Crystal, Space group, System, Theory, Result
orthorhombic MgMnF₄, Cmmm, +2% uniaxial strain along [010], RPBE, volume 13.1 Å³/atom
monoclinic Sn₂OF₂, C2/m, -, rev-vdW-DF2, calculated smallest direct gap 2.565 eV
trigonal GeSiO₄, P321, -1.6% biaxial strain in the (0001) plane, DFT-r2SCAN, "hole mass (harmonic mean over directions) 2.138 m_e; energy relative to the unstrained cell 2.480 meV/atom; mean in-plane stress, positive in tension -1.142 GPa"
tetragonal MgSn₃O₄, P4mm, -, rev-vdW-DF2, lattice constant a 3.870 Å; lattice constant c 9.575 Å; density 5.147 g/cm³; mean distance to the nearest neighbour 2.147 Å; shortest distance from O to its first shell of neighbours 1.987 Å; longest distance from O to its first shell of neighbours 2.273 Å
orthorhombic InAlPAs, Pmm2, -1.2% biaxial strain in the (001) plane, DFT-r2SCAN, calculated smallest direct gap 1.396 eV
orthorhombic Mg₂Cd₃O₅, Imm2, -, optB88-vdW, hole mass (harmonic mean over directions) 1.526 m_e
AlAsS4, Cmmm, -, DFT-PBEsol, volume 19.0 Å³/atom
trigonal Mg₆S₂Se₃Te, P3m1, -, PET-OMAD-S+D3(BJ) (machine-learned potential), energy of formation -1.19 eV/atom